DFT results

## SiGe (space group No. 194)
PBEsol results
density: 4.742 g/cm³
mean distance to the nearest neighbour: 2.605 Å
lattice constant a: 3.760 Å
lattice constant c: 5.762 Å
shortest distance from Si to another atom: 2.605 Å